Y<sub>3</sub>Ni<sub>6</sub>Al<sub>2</sub> in Im-3m by DFT-r2SCAN => ΔH<sub>f</sub> -0.53 eV per atom
NbS in Fm-3m by DFT-r2SCAN => ΔH<sub>f</sub> -0.63 eV per atom